DFT (PBE) run on tetragonal LiLaCu4Ge4 in P4mm, tetragonal (remark: doubtful: it includes the strain energy of another functional's geometry) finished: E_form = -0.3 eV atom⁻¹
LAK run on tetragonal SrCaCu2S4 in P4/mmm, tetragonal (remark: doubtful: it includes the strain energy of another functional's geometry) finished: E_form = -1.2 eV atom⁻¹